mono-F-terminated Ge(111), one F per top-layer Ge, etch step (*Ge)2GeF2 + Cl2(g) → (*Ge)GeClF2 + *GeCl (Cl2 breaking the Ge-Ge back bond; once the site has reacted with 1 F2), 1.25 nm² cell by r2SCAN+rVV10 (remark: an adsorbed atom starts beneath the surface; other bonds change too) → length of the new Ge-Cl bond in the product (shorter of two) 2.11 Å, length of the new Ge-Cl bond in the product (longer of two) 2.22 Å